{"formula": "Co₄PdNi intermetallic", "sg": "P6̄m2, #187", "xc": "PBEsol", "vt (polycrystal) [km s⁻¹]": 3.302, "θD from the mean sound velocity [K]": 489.8}
{"formula": "V₆AlSn intermetallic", "sg": "P3̄, #147", "xc": "PET-MAD-S 1.6 (machine-learned potential)", "vt (polycrystal) [km s⁻¹]": 2.470, "θD from the mean sound velocity [K]": 341.0}
{"formula": "ordered NaBr₀.₅I₀.₅", "sg": "P4/mmm, #123", "xc": "PBEsol", "vt (polycrystal) [km s⁻¹]": 1.723, "θD from the mean sound velocity [K]": 184.8}
{"formula": "Cr₇Pb intermetallic", "sg": "I4/mmm, #139", "xc": "r2SCAN", "remark": "doubtful: it relaxed to a cell whose proportions differ from the given one's by over 8%", "vt (polycrystal) [km s⁻¹]": 2.909, "θD from the mean sound velocity [K]": 379.7}
{"formula": "Y₂Ag₂MgGa₂ intermetallic", "sg": "P1, #1", "case": "ordered P1 structure", "xc": "PET-OMat-S (machine-learned potential)", "vt (polycrystal) [km s⁻¹]": 2.030, "θD from the mean sound velocity [K]": 244.0}
{"formula": "barium strontium oxide (BaSr₂O₃)", "sg": "C2/m, #12", "xc": "rigid-ion Morse (force field)", "vt (polycrystal) [km s⁻¹]": 2.577, "θD from the mean sound velocity [K]": 324.6}
{"formula": "ordered K₀.₂₅Rb₀.₇₅LiTe", "sg": "P1̄, #2", "xc": "PBEsol+D4", "vt (polycrystal) [km s⁻¹]": 1.763, "θD from the mean sound velocity [K]": 187.7}
{"formula": "ordered SrMg₀.₂₅Zn₀.₇₅", "sg": "I4₁/amd, #141", "xc": "PET-OMAD-S (machine-learned potential)", "vt (polycrystal) [km s⁻¹]": 2.137, "θD from the mean sound velocity [K]": 227.8}